With r²SCAN+D3(BJ)-ATM, we obtain for Cs3Y3Zn3BiSe8 (Cm, No. 8) (middle pair) (remark: doubtful) a pair association energy (negative favors association) of -0.331 eV. Calculations on Ga12Al6O2N13As3 (P31m) (middle pair) with DFT-r2SCAN (remark: doubtful: the cells may differ in a second way, such as a distortion that only some of them made, so their differences needn't come from the stated change) yield a pair association energy (negative favors association) of -1.895 eV. Calculations on As14Be2Te19 (P1, No. 1) (distant dopant pair) with r²SCAN+D3(BJ) (remark: doubtful: the cells may differ in a second way, such as a distortion that only some of them made, so their differences needn't come from the stated change) yield a pair association energy (negative favors association) of -2.623 eV. With MACE-MPA-0 (machine-learned potential), we obtain for Co6Al5CdSi3 (C2/m) (close pair) a pair association energy (negative favors association) of -0.207 eV. Calculations on LuGaB2O5N (P1) (close pair) with vdW-DF-C09 (remark: doubtful: it includes the strain energy of another functional's geometry) yield a pair association energy (negative favors association) of -0.033 eV. With DFT-HSE06, we obtain for LaTi7Ni4 (Cm, No. 8) (closely spaced impurity pair) (remark: doubtful: it includes the strain energy of another functional's geometry) a pair association energy (negative favors association) of -1.921 eV. With N12, we obtain for K8CaSe9 (Cm) (far pair) (remark: doubtful: it includes the strain energy of another functional's geometry) a pair association energy (negative favors association) of -0.644 eV. Calculations on Cd4GaP7 (P1, No. 1) (distant dopant pair) with r²SCAN-L (remark: doubtful: it includes the strain energy of another functional's geometry) yield a pair association energy (negative favors association) of -0.280 eV. With r²SCAN+rVV10, we obtain for K8BC7 (C222, No. 21) (closely spaced impurity pair) (remark: doubtful: it includes the strain energy of another functional's geometry) a pair association energy (negative favors association) of -0.864 eV. With DFT-HSE06, we obtain for Ca2Sc2AlZn7 (Cmm2, No. 35) (closely spaced impurity pair) (remark: doubtful: it includes the strain energy of another functional's geometry) a pair association energy (negative favors association) of -0.038 eV. With DFT-PBEsol, we obtain for Ca5LaAg4Ga2 (P4/mmm, No. 123) (middle pair) (remark: doubtful) a pair association energy (negative favors association) of -0.035 eV. With DFT-PBEsol, we obtain for Cs6Na2Pb7Sb (Cm, No. 8) (middle pair) (remark: doubtful) a pair association energy (negative favors association) of 0.103 eV. Calculations on Ge7SbSi16 (C2/m, No. 12) (closely spaced impurity pair) with DFT-r2SCAN yield a pair association energy (negative favors association) of 0.229 eV. Calculations on CaSb7Te6 (Cm) (middle pair) with DFT (LDA) (remark: doubtful: it includes the strain energy of another functional's geometry) yield a pair association energy (negative favors association) of 1.894 eV. With HSEsol, we obtain for Sc2Mo2Cr7Co (P21, No. 4) (middle pair) (remark: doubtful: it includes the strain energy of another functional's geometry) a pair association energy (negative favors association) of -0.243 eV. With DFT-r2SCAN, we obtain for Sr9LaPd4In2 (P1, No. 1) (closely spaced impurity pair) (remark: doubtful: the reference from which the result counts may be unsound) a pair association energy (negative favors association) of 0.080 eV.